[harmonic transition-state theory on rev-vdW-DF2] N2H4* → NH2NH* + H* step on ruthenium(10-15) carrying 1.2 preadsorbed 1,3-cyclohexadiene (chd) molecules per nm², 1.69 nm² cell, chd: 1,3-cyclohexadiene (remark: this method missed its lab check on clean surfaces' barriers; any barrier to entering the layer is left out): log10 of the reactive sticking probability at 300 °C, assuming no blocking by the layer = 0.0